Computed values

PBEsol on r²SCAN geometries run on iridium monosilicide [Pnma], vacancy-mediated silicon self-diffusion, self-diffusion, directions indexed in the cell with b the shortest and c the longest axis (remark: not checked against measurements; activation energies built on it missed their lab check) finished: migration barrier (along [010]) = 1.17 eV, upper bound on the migration barrier (in all three dimensions) = 1.56 eV
r2SCAN meta-GGA run on diffusion of the substitutional P–V_Ru complex along the [1-10]-axis Σ3 (112) symmetric tilt grain boundary of RuAl (CsCl type) (remark: not checked against measurements; the defect's lowest form includes an antisite, and might come apart; a path might leave an antisite behind) finished: migration barrier (along [1-10]) = 2.46 eV, migration barrier (along [11-1]) = 3.23 eV